With ωB97M-V/SMD//B3LYP-D4 with 12 explicit outer waters, we obtain for [Ba(HO2)(H2O)8]+ in aqueous media (capped square antiprismatic, singlet, ligand bound by 1 OH, protonated at coordinated O; ligand, in any protonation state: peroxide) a total IAO charge of the explicit outer hydration shell of 0.21 e.
With ωB97M-V/SMD//B3LYP-D4 with 12 explicit outer waters, we obtain for aqueous-phase [VF(OH)2(H2O)3] (octahedral, spin multiplicity 3) a total IAO charge of the explicit outer hydration shell of -0.03 e.
With ωB97M-V/SMD//B3LYP-D4 with 12 explicit outer waters, we obtain for Rh(C2H8N2)(H2O)4³⁺ (aq) (octahedral, singlet, ligand bound by 2 amine N; ligand, in any protonation state: ethylenediamine) a total IAO charge of the explicit outer hydration shell of 0.69 e.
With ωB97M-V/SMD//B3LYP-D4 with 12 explicit outer waters, we obtain for the [Cd(SO4)2(H2O)4]²⁻ anion in water (octahedral, singlet, ligand bound by 2 sulfuryl O; ligand, in any protonation state: sulfate) a total IAO charge of the explicit outer hydration shell of -0.29 e.
With ωB97M-V/SMD//B3LYP-D4 with 12 explicit outer waters, we obtain for Rh(C6H5N3)(H2O)5³⁺ (aq) (octahedral, singlet, ligand bound by 1 ring N, protonated at ring N; ligand, in any protonation state: benzotriazole) a total IAO charge of the explicit outer hydration shell of 0.88 e.
With ωB97M-V/SMD//B3LYP-D4 with 12 explicit outer waters, we obtain for aqueous-phase [CoI2(H2O)4] (S = 3/2 state in an octahedral environment) a total IAO charge of the explicit outer hydration shell of 0.25 e.
With ωB97M-V/SMD//B3LYP-D4 with 12 explicit outer waters, we obtain for aqueous [As(C2O4)2(OH)2]⁻ (octahedral, singlet, ligand bound by 4 carboxyl O; ligand, in any protonation state: oxalate) a total IAO charge of the explicit outer hydration shell of -0.11 e.
Calculations on [Hg(C2H3N3)2(H2O)3]²⁺(aq) (square pyramidal, singlet, ligand bound by 2 ring N, protonated at ring N ×2; ligand, in any protonation state: 1,2,4-triazole) with ωB97M-V/SMD//B3LYP-D4 with 12 explicit outer waters yield a total IAO charge of the explicit outer hydration shell of 0.36 e.
With ωB97M-V/SMD//B3LYP-D4 with 12 explicit outer waters, we obtain for [Mn(C2HO4)(H2O)4]+ in aqueous media (octahedral, sextet, ligand bound by 2 carboxyl O, protonated at carboxyl O; ligand, in any protonation state: oxalate) a total IAO charge of the explicit outer hydration shell of 0.44 e.
With ωB97M-V/SMD//B3LYP-D4 with 12 explicit outer waters, we obtain for aqueous-phase [WO(C4H4O6)(OH)(H2O)] (square pyramidal, doublet, ligand bound by 1 alcohol O and 1 carboxyl O, protonated at alcohol O and carboxyl O; ligand, in any protonation state: L-tartrate) a total IAO charge of the explicit outer hydration shell of 0.12 e.
With ωB97M-V/SMD//B3LYP-D4 with 12 explicit outer waters, we obtain for aqueous-phase [Zr(C8H4O4)(OH)2(H2O)3] (capped octahedral, singlet, ligand bound by 2 carboxyl O; ligand, in any protonation state: phthalate) a total IAO charge of the explicit outer hydration shell of 0.02 e.
Calculations on aqueous [Sn(C2H8NO)2(OH)2]²⁺ (seesaw, singlet, ligand bound by 2 alcohol OH, protonated at amine N ×2 and coordinated alcohol O ×2; ligand, in any protonation state: ethanolamine) with ωB97M-V/SMD//B3LYP-D4 with 12 explicit outer waters yield a total IAO charge of the explicit outer hydration shell of 0.21 e.
With ωB97M-V/SMD//B3LYP-D4 with 12 explicit outer waters, we obtain for aqueous-phase [Pb(H2PO4)2(H2O)3] (roughly square pyramidal, singlet, ligand bound by 2 phosphoryl O, protonated at phosphoryl O ×4; ligand, in any protonation state: phosphate) a total IAO charge of the explicit outer hydration shell of 0.12 e.
With ωB97M-V/SMD//B3LYP-D4 with 12 explicit outer waters, we obtain for aqueous-phase [MoO(C6H4O2)(OH)(H2O)2] (octahedral, doublet, ligand bound by 2 phenolic O; ligand, in any protonation state: catecholate) a total IAO charge of the explicit outer hydration shell of 0.10 e.
With ωB97M-V/SMD//B3LYP-D4 with 12 explicit outer waters, we obtain for [TiO(C2H6O2)(H2O)3]²⁺(aq) (octahedral, singlet, ligand bound by 2 alcohol OH, protonated at coordinated alcohol O ×2; ligand, in any protonation state: ethylene glycol) a total IAO charge of the explicit outer hydration shell of 0.73 e.
Calculations on aqueous-phase [Zr(C9H6NO)(OH)3(H2O)] (octahedral, singlet, ligand bound by 1 phenolic O and 1 ring N; ligand, in any protonation state: 8-hydroxyquinolinate) with ωB97M-V/SMD//B3LYP-D4 with 12 explicit outer waters yield a total IAO charge of the explicit outer hydration shell of -0.07 e.
With ωB97M-V/SMD//B3LYP-D4 with 12 explicit outer waters, we obtain for aqueous-phase [Mg(NO3)(OH)(H2O)4] (octahedral, singlet, ligand bound by 1 O; ligand, in any protonation state: nitrate) a total IAO charge of the explicit outer hydration shell of 0.04 e.
Calculations on [V(C2H4O2)(OH)(H2O)4]²⁺(aq) (octahedral, triplet, ligand bound by 1 carboxyl O, protonated at carboxyl O; ligand, in any protonation state: acetate) with ωB97M-V/SMD//B3LYP-D4 with 12 explicit outer waters yield a total IAO charge of the explicit outer hydration shell of 0.68 e.